Computed values

With PBE0-D3(BJ)/SMD//B3LYP-D4, we obtain for the aqueous cleavage of the Si-O bond of Si(OH)3-OH by acid hydrolysis with H3O⁺ (no further explicit waters, etchant at 1 mol/L, associative path) (remark: this method missed its lab check; the change with temperature is unreliable; with so few waters the barrier may be far off) a log10 of the Eyring rate constant per bond (s⁻¹) at 80 °C and 1 M etchant of 5.2 and a log10 of the Eyring rate constant per bond (s⁻¹) at 160 °C and 1 M etchant of 5.9.
With r2SCAN+rVV10, we obtain for the band of the O-H stretch of OH bonded to Ga and W (one mode per cell) at the reacting site after the step O-WF5* + H2O → O-WF4(OH)* + HF (earlier: WF6 binds at O-H and loses F as HF) on a-InGaZnO₄ terminated by OH at an areal density of 6.9 nm⁻² (1.2 nm² cell) (remark: such values missed their lab check in r2SCAN+rVV10; one small patch, and a learned potential made the glass; the product may have lower forms) a wave number (harmonic) of 3797 1/cm, an anharmonic frequency (Morse estimate) of 3612 1/cm and a harmonic wavenumber with deuterium substituted for hydrogen of 2765 1/cm.